At the r2SCAN, for the best-conducting or the mean polarisation level, the Th-Zn compound Th2Zn17 (space group R-3m) (remark: above a zero of ε1 at 0.74 eV that is too damped to count) shows an energy of the lowest-lying plasmon mode for the most conducting or the mean polarization of 13.17 eV.
According to r2SCAN, for the best-conducting or the mean polarisation, the copper sulfide CuS (space group F-43m) has an energy of the lowest-lying plasmon mode for the most conducting or the mean polarization of 2.50 eV.
At the r2SCAN, for the best-conducting or the mean polarisation level, the strontium rhenium phosphide SrRe2P2 (space group I4/mmm) shows an energy of the lowest-lying plasmon mode for the most conducting or the mean polarization of 18.04 eV.
According to r2SCAN+rVV10, for the best-conducting or the mean polarisation, the sodium tin antimonide Na5SnSb4 (space group P4/m) has an energy of the lowest-lying plasmon mode for the most conducting or the mean polarization of 3.63 eV.
According to r2SCAN, for the best-conducting or the mean polarisation, GeNbS4 (space group Pm) (remark: above a zero of ε1 at 1.20 eV that is too damped to count) has an energy of the lowest-lying plasmon mode for the most conducting or the mean polarization of 20.02 eV.
At the r2SCAN, for the best-conducting or the mean polarisation level, the cesium gold carbide Cs7AuC58 (space group P2/m) (wavelength: 633, thickness: 10) shows an energy of the lowest-lying plasmon mode for the most conducting or the mean polarization of 1.95 eV.
According to r2SCAN+rVV10, for the best-conducting or the mean polarisation, half-Heusler MgPtSn has an energy of the lowest-lying plasmon mode for the most conducting or the mean polarization of 2.89 eV.
According to r2SCAN, for the best-conducting or the mean polarisation, the vanadium ruthenium silicide V2RuSi (space group F-43m) has an energy of the lowest-lying plasmon mode for the most conducting or the mean polarization of 20.54 eV.
According to r2SCAN, for the best-conducting or the mean polarisation, KCu2Se2 (space group I4/mmm) has an energy of the lowest-lying plasmon mode for the most conducting or the mean polarization of 1.47 eV.
At the r2SCAN, for the best-conducting or the mean polarisation level, the lithium magnesium germanide Li2MgGe3 (space group I41/amd) shows an energy of the lowest-lying plasmon mode for the most conducting or the mean polarization of 15.38 eV.
According to r2SCAN+rVV10, for the best-conducting or the mean polarisation, Ba2SrHg2 (space group P4/mbm) (remark: above a zero of ε1 at 4.08 eV that is too damped to count) has an energy of the lowest-lying plasmon mode for the most conducting or the mean polarization of 7.16 eV.
At the r2SCAN, for the best-conducting or the mean polarisation level, the barium nickel antimonide BaNi2Sb2 (space group I4/mmm) shows an energy of the lowest-lying plasmon mode for the most conducting or the mean polarization of 12.20 eV.
According to PBEsol, for the best-conducting or the mean polarisation, the yttrium nickel silicide YNiSi2 (space group Cmcm) (wavelength: 633, thickness: 10) has an energy of the lowest-lying plasmon mode for the most conducting or the mean polarization of 16.58 eV.
At the r2SCAN+rVV10, for the best-conducting or the mean polarisation level, the Ba-Ag-Sn compound BaAgSn (space group P63/mmc) shows an energy of the lowest-lying plasmon mode for the most conducting or the mean polarization of 2.78 eV.
At the r2SCAN, for the best-conducting or the mean polarisation level, the Li-Mg compound LiMg (space group Fd-3m) shows an energy of the lowest-lying plasmon mode for the most conducting or the mean polarization of 9.79 eV.
At the r2SCAN+rVV10, for the best-conducting or the mean polarisation level, Sn5Sb4Te3 (space group P-3m1) (remark: above a zero of ε1 at 5.57 eV that is too damped to count) shows an energy of the lowest-lying plasmon mode for the most conducting or the mean polarization of 15.50 eV.
According to r2SCAN, for the best-conducting or the mean polarisation, TlTaS2 (space group P63/mmc) has an energy of the lowest-lying plasmon mode for the most conducting or the mean polarization of 1.58 eV.
According to PBEsol, for the best-conducting or the mean polarisation, the strontium calcium phosphide SrCa8P (space group P-3m1) (wavelength: 532, thickness: 10) has an energy of the lowest-lying plasmon mode for the most conducting or the mean polarization of 3.51 eV.
According to r2SCAN, for the best-conducting or the mean polarisation, the Pt-Cu-Al compound Pt3CuAl8 (space group I4/mmm) has an energy of the lowest-lying plasmon mode for the most conducting or the mean polarization of 2.87 eV.
According to PBEsol, for the best-conducting or the mean polarisation, the niobium silicide NbSi (space group Cmcm) (wavelength: 1550, thickness: 10) has an energy of the lowest-lying plasmon mode for the most conducting or the mean polarization of 19.71 eV.
According to r2SCAN, for the best-conducting or the mean polarisation, the Mg-In-Ga compound Mg5InGa (space group P4/mmm) (remark: above a zero of ε1 at 0.86 eV that is too damped to count) has an energy of the lowest-lying plasmon mode for the most conducting or the mean polarization of 11.79 eV.
At the PBEsol, for the best-conducting or the mean polarisation level, CaCdIn6 (space group Fm-3m) (wavelength: 633, thickness: 10) shows an energy of the lowest-lying plasmon mode for the most conducting or the mean polarization of 10.75 eV.
At the r2SCAN+rVV10, for the best-conducting or the mean polarisation level, Nb5B8Cl2 (space group Immm) (wavelength: 633, thickness: 10) shows an energy of the lowest-lying plasmon mode for the most conducting or the mean polarization of 22.86 eV.
At the PBEsol, for the best-conducting or the mean polarisation level, the Li-Cd compound Li6Cd5 (space group Ibam) (wavelength: 633, thickness: 10) shows an energy of the lowest-lying plasmon mode for the most conducting or the mean polarization of 7.97 eV.